Simulation summary

Calculations on interstitial hydrogen in amorphous indium tin oxide (In:Sn = 9:1) (153-atom sample no. 5, Fermi level at the conduction band minimum, against ½H2) with r²SCAN (remark: a learned potential made the glass; not checked against measurements) yield a formation energy E^f[X^q] of the lowest-energy site, q = +1 of -1.57 eV and a most-stable-site formation energy (charge -1, only hydridic H counted at -1) of 1.75 eV.
With DD-PBE0, we obtain for O-vacancy defect in a-In-Ga-Zn-O of metal composition In:Ga:Zn = 3:1:2 (atomic) (168-atom sample no. 2, Fermi level at the conduction band minimum, against ½O2) (remark: a learned potential made the glass; not checked against measurements) a formation energy E^f[X^q] of the lowest-energy site, q = +2 of 2.29 eV and a formation energy E^f[X^q] of the lowest-energy site, q = 0 of 2.24 eV.
With HSE06 (relaxed in HSE06), we obtain for interstitial H in amorphous In-Ga-Zn oxide (In:Ga:Zn = 1:1:2) (162-atom sample no. 3, Fermi level at the conduction band minimum, against ½H2) (remark: a learned potential made the glass; not checked against measurements) a formation energy E^f[X^q] of the lowest-energy site, q = +1 of -0.81 eV and a most-stable-site formation energy (charge -1, only hydridic H counted at -1) of 0.98 eV.
With HISS, we obtain for O vacancy in low-density a-InGaZnO4 (density 5.24 g/cm³) (168-atom sample no. 1, Fermi level at the conduction band minimum, against ½O2) (remark: a learned potential made the glass; not checked against measurements) a formation energy E^f[X^q] of the lowest-energy site, q = +2 of 3.90 eV and a formation energy E^f[X^q] of the lowest-energy site, q = 0 of 2.69 eV.